Computed values

formula & case & method & remark & initial-state ΔEB(N 1s) w.r.t. perfect crystal (one atom at r = 3.5 Å from defect center, higher-valued of 2 site types at this r) [eV] \\
\hline
GaN (gallium(III) nitride) & Sc_Ga-Ge_Ga associate, charge state +1 & r2SCAN meta-GGA & such values missed their lab check & 0.48 \\